When Pd2HfS6 (P3m1) is calculated with HSE06, the calculated band gap is 0.6 eV.
We ran r2SCAN on Ti6Ga2O (Fm-3m) and found that its formation energy is -0.9 eV/atom.
We ran r2SCAN+rVV10 on PaAsSe (P4/nmm) and found that its largest atomic moment is 0.89 μB, its magnetisation is 0.00 T, its size of the spin polarisation at Fermi level is 0.00 % and its lead of parallel spins over the best other order is -12 meV per magnetic atom.
We ran strained cells' stresses (r2SCAN) on KSrBiTeO6 (P-1) (temperature: 300, bands: hse06, carriers: holes, doping: 19) and found that its longitudinal modulus, as AMSET was given it is 197 GPa.